With the study of a defect in HSE06 (with r²SCAN's lattice and size correction), we obtain for a Cl interstitial in CuZn2AlSe4 [I-42m] an EC − ED (HSE06) of 1.54 eV, a HSE06 defect acceptor level above the VBM of 0.85 eV and a deepest defect transition level measured from the nearer of the VBM and CBM (HSE06) of 0.85 eV.

With r²SCAN, we obtain for the (001) face of Sc4Sn2N [I4/mmm] (remark: on (001), C next to Sc, H to Sc and Sn) an energy barrier for CH4 dissociation from the molecularly adsorbed state (r²SCAN) of 1.73 eV, a dissociative adsorption barrier of gas-phase CH4 (r2SCAN) of 1.548 eV and a CH4 dissociation TS energy (r2SCAN) of 1.55 eV.

With r²SCAN, we obtain for Zr2Ir3In2 [R-3m] a bulk modulus of 162 GPa.

Calculations on Rb2TeSe4 [C2/m] with r²SCAN+rVV10 yield a ρ of 4.57 g/cm³, an energy above the convex hull of competing phases of -26 meV per atom and a cohesive energy per atom of 2.89 eV per atom.

Calculations on YMn2Ge2 [I4/mmm] with r²SCAN yield a crystal elongation from the Wulff construction of 1, a degree of flatness of the equilibrium particle shape of 1.35, a weighted surface energy γ̄ (Wulff shape) of 1.076 J/m^2 and an energy of formation for a particle 5 nanometres in size of -0.424 eV per atom.

With r²SCAN, we obtain for Co8Ir [I4/mmm] an average volume per atom of 11.4 A^3/atom.

Calculations on MoSi2-type Au2Al [I4/mmm] with r²SCAN yield a bulk modulus of 150 GPa.

Calculations on Y16C7AsS8 [P-1] with HSE06 yield a magnetic moment per atom of 0.00 μB per atom.

With r²SCAN, we obtain for the (010) face of Cd16Be7MoO24 [Pm] a specific surface energy of 0.77 J/m^2.

With PBEsol, we obtain for Sc3NiSi3 [C2/m] a surface energy of the most stable facet and termination of 1.34 J/m^2 and a WF of the most easily formed facet in its most stable termination of 3.10 eV.

With r²SCAN+U, we obtain for CuMoO4-III [P-1] a maximum on-site magnetic moment of 0.72 μ_B, a magnetization of 0.00 T and an E(lowest non-FM order) − E(FM) of -12 meV per magnetic atom.

Calculations on the (011) face of SrCuScTe3 [Cmcm] with band alignment (HSE06, as a correction to r²SCAN+rVV10) yield an energy difference EC − E(H⁺/H₂) at pH 7 (HSE06, vacuum scale) of -0.32 eV, a HSE06 driving force for water oxidation at pH 7 of -0.14 eV and a min(HER margin, OER margin) at pH = 7 (HSE06, most stable surface) of -0.32 eV.